Simulation summary

Task: estimate the optB86b-vdW result for a (010) slab of monoclinic Mg2ZrO4 (C2/m) (t_film = 8.3 Å).
Answer: electron affinity (EA) 2.68 eV

Task: estimate the r²SCAN+D3(BJ)-ATM+SOC result for a (001) slab of lisiguangite (CuPtBiS3) (t_film = 18.7 Å).
Answer: electron affinity (EA) 4.34 eV

Q: What does HSE give for a (100) slab of triclinic ordered In0.5Al0.5Se (P-1) (t_film = 14.8 Å)?
A: The electron affinity (EA) is 3.67 eV.

Q: What does HSE give for a sheet of Hf4ZrS8Te2?
A: The electron affinity (EA) is 4.82 eV.

Task: estimate the r²SCAN+rVV10 result for a sheet of Pt2SSe3 (Pm) (1 layer) (remark: doubtful).
Answer: electron affinity (EA) 4.62 eV

Q: What does HISS give for a sheet of rhombohedral Bi2Te3 (bismuth(III) telluride) (R3m) (1L)?
A: The electron affinity (EA) is 4.38 eV.
When Bi2Te3 (R-3m) is measured, the electron affinity is 5.2 eV.

Q: What does rMS-RPBEl give for a (10-10) slab of hexagonal BaTlSb (P63mc) (t_film = 16.7 Å)?
A: The electron affinity (EA) is 2.51 eV.

Q: What does r²SCAN+D3(BJ)-ATM give for a (010) slab of monoclinic Sr3Cd2P4 (C2/m) (t_film = 4.3 Å)?
A: The electron affinity (EA) is 2.47 eV.

Q: What does HSE give for a (100) slab of orthorhombic Ag3AsSe4 (Pmn21) (t_film = 11.9 Å)?
A: The electron affinity (EA) is 3.83 eV.

Task: estimate the r²SCAN result for a sheet of monoclinic TiMo2S5Se (Cm) (2 layers thick) (remark: doubtful).
Answer: electron affinity (EA) 5.96 eV

Q: What does LAK give for a (110) slab of cubic LiCaCoH6 (F-43m) (t_film = 7.1 Å)?
A: The electron affinity (EA) is 2.61 eV.

Q: What does rev-vdW-DF2 give for a sheet of hexagonal MnBr2 (manganese dibromide) (P63mc) (2 layers thick)?
A: The electron affinity (EA) is 4.77 eV.

Q: What does LDA give for the (100) surface of MgC2 (P42/mnm) (7.8 Å film)?
A: The electron affinity (EA) is 4.05 eV.

Q: What does GGA-PBEsol give for a (010) slab of monoclinic Cu2HgGeS3Te (Cm) (t_film = 11.9 Å)?
A: The electron affinity (EA) is 4.82 eV.

Task: estimate the HSE result for a (001) slab of monoclinic ScSe2 (C2/m) (t_film = 5.2 Å).
Answer: electron affinity (EA) 3.82 eV

Task: estimate the r²SCAN result for a sheet of orthorhombic AuHS (Aem2) (2 layers thick).
Answer: electron affinity (EA) 2.62 eV